PBE run on RhSi, (010)-cut slab, ~9 Å thick, outermost Rh replaced by Co finished: calculated Eg = 0.00 eV
PBEsol run on Eu4ClF7 (P-43m) finished: formation energy from the elements = -3.55 eV per atom
PBE run on alpha-GeTe, (11-20)-oriented surface, 10.4 Å thick layer (remark: doubtful: it includes the strain energy of another functional's geometry) finished: surface energy γ = 0.35 J/m2
PET-OMat-S (machine-learned potential) run on LaNiSi (I4_1md, #109), neutral Ni_i center, 30-atom supercell, referenced to the pure elements finished: energy of formation = 0.06 eV